DFT results

compound & symmetry & system & method & remark & result & lab value \\
\hline
La$_3$O$_4$At & P4/mmm, #123 & - & GGA-PBEsol & without LO-TO splitting & maximum zone-center phonon frequency (no LO-TO splitting) 505 cm-1 & - \\
ordered Ba$_{0.375}$Sr$_{0.625}$Pb$_2$ & Pm, #6 & - & PET-MAD-S 1.6 (machine-learned potential) & - & B$_0$ 26 GPa & - \\
RuCu$_3$ & Pmmm, #47 & - & GGA-PBEsol & - & average volume per atom 12.0 Å³ per atom & - \\
LiAgS & Cmme, #67 & - & r²SCAN & - & calculated energy band gap 2.09 eV & - \\
Sc2TeSe3 & P1 & - & PET-OMat-S (machine-learned potential) & - & min. optical phonon freq. at Γ (imag. as negative) 46.05 cm-1 & - \\
LaAu$_2$Pb$_2$ & I4/mmm, #139 & - & r²SCAN & - & crystallographic density D$_x$ 11.70 g/cm3; mean distance to the closest neighbouring atom 2.985 Å; cell length a 4.879 Å; c lattice constant 11.30 Å; ⟨d$_{NN}$⟩ (Pb site, 5-fold coordination) 2.820 Å & - \\
Ca$_2$La$_2$Ru & P4/mmm, #123 & - & GGA-PBEsol & doubtful & Drude ħω_p (c-axis component) 2.535 eV; product of resistivity and electron mean free path along the c direction 29.79 10⁻¹⁶ Ω m² & - \\
stannite CuZn$_2$InS$_4$ & - & - & TASK & - & calculated min. direct gap 1.839 eV & - \\
PtPdAgIn & Pmmm, #47 & - & PET-OMAD-S (machine-learned potential) & - & Voigt–Reuss–Hill shear modulus 53.84 GPa; Hill-averaged Young's modulus 144.9 GPa; ν$_{VRH}$ 0.346; speed of sound (longitudinal, polycrystalline) 4.131 km s⁻¹; aggregate shear-wave velocity V$_S$ 2.003 km s⁻¹; elastic Debye temperature θ$_D$ 264.8 K & - \\
GeSi$_5$C$_5$Sn & P3m1, #156 & - & r²SCAN & - & formation enthalpy 0.17 eV/atom & - \\
YbHgSn & P6$_3$mc, #186 & +1% equibiaxial strain in (0001) & r²SCAN & doubtful & density of electronic states g(E) within roughly 0.2 eV on either side of the Fermi level 0.746 states/eV per atom & - \\
aluminium phosphide (AlP) & P4$_2$/mnm, #136 & +1.5% equibiaxial strain in (100) & evGW@r2SCAN & - & calculated min. direct gap 2.769 eV & unstrained AlP (F-43m): smallest direct gap 3.55 eV (300 K) \\
Ba$_2$ScAgO$_4$ & P4/mmm, #123 & - & GGA-PBEsol & - & hole conductivity effective mass (directional harmonic mean) 0.868 mₑ; Voigt–Reuss–Hill shear modulus 35.22 GPa; Hill-averaged Young's modulus 93.74 GPa; stiffness matrix element C11 173.9 GPa; stiffness matrix element C12 50.79 GPa & - \\
Sc$_4$BiSb$_3$Te$_4$ & I4mm, #107 & - & HSE06 & - & density of electronic states g(E) within roughly 0.4 eV on either side of the Fermi level 0.377 states/eV per atom & - \\
Bi$_2$CrAlO$_6$ & R3, #146 & - & r²SCAN & without LO-TO splitting & maximum zone-center phonon frequency (no LO-TO splitting) 720 cm-1 & - \\
chalcopyrite AgGaSe2 & I-42d & +2.4% uniaxial strain along [110], other dimensions held & GGA-PBEsol & - & strain energy 4.028 meV per atom; uniaxial stress (tension positive) 2.171 GPa & - \\
In$_2$GaBi$_3$ & Cm, #8 & - & HSE06 & - & average volume per atom 28.4 Å³ per atom & - \\
gallium niobate (GaNbO$_4$) & I$\bar{4}$, #82 & - & GGA-PBEsol & - & static ε$_r$ 4.3 & - \\
InGa$_5$Te$_3$Se$_3$ & Cm, #8 & - & HSE06+D3(BJ) & - & calculated energy band gap 1.61 eV & - \\
ZnGa₂STeSe₂ & P1, triclinic & - & GGA-PBEsol & - & average volume per atom 24.3 Å³ per atom & - \\
PdNi$_2$Al & P4/mmm, #123 & -0.5% [001] uniaxial strain & GGA-PBEsol & - & average volume per atom 12.1 Å³ per atom & - \\
CuPS$_3$ & P4$_2$/mnm, #136 & under 2 GPa & GGA-PBEsol & - & average volume per atom 19.1 Å³ per atom & - \\
HfZrTa2V4Ge4 & I4mm & - & GGA-PBEsol & without LO-TO splitting & maximum zone-center phonon frequency (no LO-TO splitting) 334 cm-1 & - \\
Sc2Cd & P63/mmc & - & GGA-PBEsol & - & formation enthalpy -0.22 eV/atom & - \\
CsBeCl$_3$ & Cmc2$_1$, #36 & - & PBEsol+D3(BJ) & - & hole conductivity effective mass (directional harmonic mean) 2.273 mₑ & - \\
Sr$_2$HgO$_3$ & R$\bar{3}$m, #166 & - & MACE-MPA-0 (machine-learned potential) & - & B$_0$ 66 GPa & - \\
Cu5InGe & P4/mmm & - & r²SCAN & - & crystallographic density D$_x$ 8.412 g/cm3; mean distance to the closest neighbouring atom 2.487 Å; cell length a 3.971 Å; c lattice constant 6.324 Å; average first-shell bond length around the Cu site 2.706 Å & - \\
rutile iridium dioxide & - & -2% [100] uniaxial strain & GGA-PBEsol & - & density of electronic states g(E) within roughly 0.2 eV on either side of the Fermi level 0.474 states/eV per atom; strain energy 1.239 meV per atom; uniaxial stress (tension positive) -1.874 GPa & - \\
YScAlN3 & P3m1 & -0.8% uniaxial strain along [1-100] & HSE06 & - & calculated energy band gap 1.33 eV & - \\
HfFe5 & Cmmm & - & TASK & - & density of electronic states g(E) within roughly 0.2 eV on either side of the Fermi level 0.766 states/eV per atom; spin polarization around the Fermi energy -55.10 %; largest atomic spin magnetic moment 2.891 μB & - \\
LuZnNO & P4/mmm, #123 & - & HSE06 & without LO-TO splitting & maximum zone-center phonon frequency (no LO-TO splitting) 578 cm-1 & - \\
AgTlSSe & I212121 & - & GGA-PBEsol & - & formation enthalpy -0.15 eV/atom & - \\